First-principles data

At the HSE06-D3(BJ)//r²SCAN+rVV10 level, the reaction Si-H* + B2H6 → Si-B2H5* + H2 (ligand exchange on a hydrogen-ended surface) on Si(100)-(2×1), with one H on each dimer atom (1.18 nm² cell) (remark: not checked against measurements) shows an E_ads before reaction (negative = bound) of -0.26 eV.
According to r²SCAN+rVV10//rev-vdW-DF2, the reaction HCl* + O* → OH* + Cl* on Ni/Si-terminated NiSi(111) precovered with 10.4 O per nm² (1.16 nm² cell) (remark: not checked against measurements; the surface itself rearranges; the layer rearranges into a lower form than its reference; an adsorbed state may be short-lived; the layer has a lower arrangement that the search missed; the search may have missed a lower arrangement of the layer; may include a further rebuilding of the surface) has a reaction energy with each species adsorbed separately of -0.74 eV.
According to RPBE at r²SCAN's lattice, C_Si-B_Si in beta-Si₃N₄ (charge 0, C1 symmetry, local vibrational mode: the highest of 5, mainly a stretch of N-C) has a vibrational frequency in the harmonic approximation of 1327 cm^-1.
According to HSE, the Liᵢ defect in α-quartz SiO₂ (P3₂21, no. 154) (charge 0, spin 1/2, about C1 symmetry, nucleus: O with 2 Si at 1.60 to 1.61 Å, 3.46 Å from the atom with the most spin) (remark: this charge is never the stable one; its structure isn't quite that of the measured centre) has a p-projected spin magnetization within the atom's PAW sphere of 0.005 electrons.
At the r²SCAN level, a Ga atom (bonded to 5 O; 3.80 Å from the defect) at an O vacancy holding two H (charge +2; as one H on metal and a hydroxyl; the missing O was bonded to 1 Ga and 3 Zn; nearest metals Ga at 1.7 Å, Zn at 2.1 Å, Zn at 2.2 Å, Zn at 2.7 Å and Ga at 3.0 Å) in In-Ga-Zn oxide (amorphous, 1:3:2 metal atomic ratio) (remark: such values missed their lab check; a learned potential made the glass; includes a lasting rearrangement of the glass) shows a ⁷¹Ga QCC (C_Q) of -17.0 MHz and an EFG asymmetry parameter η of 0.60.
At the r²SCAN+rVV10 level, SiH₂I₂/fluorinated β-Ga₂O₃(010) (F_t 2.9 nm⁻², F_br 8.7 nm⁻²) (0.73 intact molecules per nm²) (remark: the surface is metastable, as it has a lower form; at best metastable, as a reacted form is lower in r2SCAN+rVV10) shows a Q_Bader(adsorbate), net of 0.32 e and a vacuum level shift ΔE_vac due to adsorption of -0.99 eV.
At the ωB97M-V//r²SCAN+rVV10 level, the reaction Ga* + 3 F* + 3 Al(CH3)3(g) → Ga(CH3)3(g) + 3 AlF(CH3)2(g) at the added Ga atom (originally bonded to 6 F) on GaF₃(011̄2) with one added GaF₃ unit (A = 2.01 nm² per surface cell) (remark: r2SCAN+rVV10 missed its lab check on which materials etch) shows an energy of the overall reaction per atom removed of -0.74 eV.
According to HSE06 on r²SCAN+rVV10 geometries, vacancy-compensated La-doped Pca2₁ Hf₀.₅Zr₀.₅O₂, La on 6.25% of cation sites and vacancies on 1.56% of O sites (uniform switching through the tetragonal structure, (111) film, ε_biax = 0%, one quasirandom Hf₁₅Zr₁₅La₂O₆₃ cell) (remark: not checked against measurements; the tetragonal structure is distorted) has a ΔEsw (switching barrier) of 53.6 meV per formula unit.